Calculated properties

Q: What does ωB97X-D3(BJ) give for gaseous WH2⁺ (sextet, rearranged, cation of: tungsten dihydride)?
A: The shortest d(W–H) is 1.934 Å and the hydrogen–tungsten–hydrogen angle is 24 deg.